Simulation summary

BaPbTe<sub>2</sub> (space group R-3m), on the lattice of SrPbTe2 / HSE06 / theoretical minimum direct band gap: 2.218 eV
Hf<sub>2</sub>Ge (space group I4/mcm), -1% uniaxial strain along [110] / r²SCAN / density of states N(E) averaged over approximately E<sub>F</sub> ± 0.2 eV: 0.336 states/eV per atom / total energy per atom referenced to zero strain: 1.374 meV per atom / uniaxial stress (tension positive): -2.292 GPa
Au<sub>2</sub>HgGeS<sub>2</sub>Te<sub>2</sub> (space group C2) / r²SCAN / static dielectric constant ε<sub>0</sub>: 14
Cs<sub>2</sub>AgRhF<sub>6</sub> (space group Fm-3m) / r²SCAN (remark: doubtful) / harmonic mean of the directional hole effective masses: 6.967 m_0
HOF (space group P212121) / r2SCAN+D4 / volume: 9 Å³ per atom
Ga<sub>5</sub>Al<sub>3</sub>Sb<sub>4</sub>As<sub>4</sub> (space group Amm2), +3% uniaxial strain along [100] / HSE06 / theoretical band gap E<sub>g</sub>: 0.8 eV
Ti<sub>4</sub>Pd<sub>3</sub>PtGe<sub>4</sub> (space group P-43m) / r²SCAN / volume: 17 Å³ per atom
SnPt<sub>2</sub>Se<sub>6</sub> (space group P-3m1), +0.5% biaxial strain in the (0001) plane / rVV10 / minimum optical phonon frequency ω<sub>min</sub> at the Γ point (imaginary modes negative): 24.63 cm-1